- Al4Rh3 (R-3m, #166): SCAN+rVV10 density of states N(E) averaged over approximately EF ± 0.2 eV 0.462 states/eV per atom
- W5Ag, (010) film, about 14 Å thick ({100} on the underlying cubic axes), with Re for the outermost W: DFT-LDA density of states N(E) averaged over approximately EF ± 0.2 eV 0.914 states/eV per atom
- MgInAl (P4/nmm), (100) surface, 9.3 Å film: r²SCAN+rVV10 (remark: doubtful) density of states N(E) averaged over approximately EF ± 0.2 eV 0.402 states/eV per atom
- NiCo3Fe3 (R3m, #160): DFT (PBEsol) density of states N(E) averaged over approximately EF ± 0.2 eV 1.230 states/eV per atom, spin polarisation near the Fermi level -29.91 %, maximum atom-resolved spin moment 2.368 μB
- Gd2B3C2(010) (Cmmm, #65), t_film = 6.8 Å: HSE06 hybrid DFT density of states N(E) averaged over approximately EF ± 0.2 eV 0.246 states/eV per atom, spin polarisation near the Fermi level -6.41 %, maximum atom-resolved spin moment 7.074 μB
- Pd3Zr (I4/mmm, #139): r²SCAN+rVV10 density of states N(E) averaged over approximately EF ± 0.2 eV 0.347 states/eV per atom, mean Fermi velocity ⟨vF⟩ 5.337 10⁵ m/s
- Pd2Nb, (010)-oriented film, approximately 10 Å thick, with Pt on the outermost Pd sites: mBEEF density of states N(E) averaged over approximately EF ± 0.2 eV 0.866 states/eV per atom
- Sr6Rh2Ag (P-31m), (11-20) surface, 11.0 Å film: HSE06 hybrid DFT density of states N(E) averaged over approximately EF ± 0.2 eV 0.630 states/eV per atom